DFT results

With MGGAC, we obtain for a (11-20) film of BaCu2Al (about 13 Å thick (on the ordered crystal's own axes)) (remark: doubtful) an electronic density of states near the Fermi level (within about 0.2 eV) of 0.681 states/eV per atom.
Calculations on the (110) surface of CoPtNi3 in I4mm (7.3 Å film) with TM yield an electronic density of states near the Fermi level (within about 0.2 eV) of 1.260 states/eV per atom, a spin polarization near the Fermi level of -68.17 % and a largest atomic spin magnetic moment of 1.977 Bohr magnetons.